{"compound": "Sc3Ag2Hg", "space_group": "P4/mmm, tetragonal", "method": "PBEsol", "volume [Å³/atom]": 20}
{"compound": "RbLiIrF6", "space_group": "P312", "method": "SevenNet-0 (machine-learned potential)", "lowest optical phonon at the zone centre (negative if imaginary) [cm⁻¹]": 50.80}
{"compound": "Ca2Co3Ag", "space_group": "R-3m, rhombohedral", "method": "HSEsol", "calculated band gap [eV]": 0.0}
{"compound": "As2S3", "space_group": "R-3c, rhombohedral", "method": "rMGGAC", "calculated smallest direct gap [eV]": 0.584, "experiment": "As2S3 (phase not stated): smallest direct gap = 2.9 eV (single crystal, optical absorption and reflectivity)"}
{"compound": "Au2In2Bi", "space_group": "P3m1, trigonal", "method": "PET-OMAD-S (machine-learned potential)", "remark": "without LO-TO splitting", "top optical phonon [cm-1]": 137}
{"compound": "IrAu5", "space_group": "C2/m, monoclinic", "method": "PET-OMat-S (machine-learned potential)", "volume [Å³/atom]": 17}
{"compound": "LaPdZn", "space_group": "Pnma, orthorhombic", "method": "HSE12s", "calculated band gap [eV]": 0.0}
{"compound": "La2MnZnAs2S2", "space_group": "P-4m2, tetragonal", "system": "biaxially strained by -0.5% in the (100) plane", "method": "PBEsol", "volume [Å³/atom]": 22}
{"compound": "CH7F5N6O2S", "space_group": "P-1, triclinic", "system": "under an applied pressure of 3 GPa", "method": "rVV10", "remark": "without LO-TO splitting", "top optical phonon [cm-1]": 3579}
{"compound": "B19 WIr", "system": "+2.4% [001] uniaxial strain, lateral dimensions fixed", "method": "r2SCAN", "density of states within about 0.2 eV of the Fermi level [states/eV per atom]": 0.650, "energy relative to the unstrained cell [meV/atom]": 15.61, "uniaxial stress, positive in tension [GPa]": 13.39}
{"compound": "AgNi8In3", "space_group": "R3m, rhombohedral", "method": "r2SCAN", "density [g/cm³]": 9.565, "mean distance to the nearest neighbour [Å]": 2.534, "lattice constant a [Å]": 4.837, "lattice constant c [Å]": 23.70, "mean distance from the Ni site to its first shell of neighbours [Å]": 2.527}
{"compound": "β-MnO2", "space_group": "P42/mnm, tetragonal", "method": "PBEsol", "net moment [μB/atom]": 0.0}
{"compound": "Rb2NaFeBr6", "space_group": "Fm-3m, cubic", "method": "PBEsol", "remark": "not the ground state", "density [g/cm³]": 3.929, "mean distance to the nearest neighbour [Å]": 2.808, "lattice constant a [Å]": 10.72, "mean distance from the Rb site to its 12 nearest neighbours [Å]": 3.794}
{"compound": "CoAg", "space_group": "R-3m, rhombohedral", "system": "biaxially strained by +1.6% in the (0001) plane", "method": "SevenNet-0 (machine-learned potential)", "volume [Å³/atom]": 15}
{"compound": "monoclinic Y2O3", "system": "biaxially strained by +1.5% in the (010) plane", "method": "r2SCAN", "mean electron mass [m_e]": 1.11}
{"compound": "CuHg2GaS4", "space_group": "I-42m", "method": "r2SCAN", "volume [Å³/atom]": 22}
{"compound": "TiZr3S4Se4", "space_group": "P3m1, trigonal", "system": "-1% strain applied along the [1-100] axis", "method": "HSEsol", "calculated band gap [eV]": 0.7}
{"compound": "Nb5Mo", "space_group": "Cmmm, orthorhombic", "system": "under an applied pressure of 16 GPa", "method": "SevenNet-0 (machine-learned potential)", "volume [Å³/atom]": 17}
{"compound": "Fe4PtNi", "space_group": "P6/mmm, hexagonal", "system": "biaxially strained by +2% in the (0001) plane", "method": "r²SCAN+rVV10", "remark": "doubtful", "volume [Å³/atom]": 13}
{"compound": "CdCoSe2", "space_group": "P-4m2, tetragonal", "method": "rVV10", "remark": "not the ground state", "bulk modulus [GPa]": 26}
{"compound": "Pt5CuSi", "space_group": "P4/mmm, tetragonal", "method": "HSE06", "remark": "without LO-TO splitting", "top optical phonon [cm-1]": 386}
{"compound": "Ga4N2PAs", "space_group": "P3m1, trigonal", "system": "P3m1 ordering, 30% unlike pairs", "method": "optB88-vdW", "remark": "doubtful: it includes the strain energy of another functional's geometry", "energy relative to the P3m1 order with 40% unlike pairs [meV/atom]": -8.921}
{"compound": "Ti3Fe2Pd", "space_group": "P4/mmm, tetragonal", "method": "PBEsol", "volume [Å³/atom]": 13}
{"compound": "FePtCu", "space_group": "Imm2, orthorhombic", "system": "ferromagnetic alignment", "method": "AM05", "density of states within about 0.4 eV of the Fermi level [states/eV per atom]": 0.639, "spin polarisation near the Fermi level [%]": -45.62, "largest spin moment on one atom [μB]": 2.829}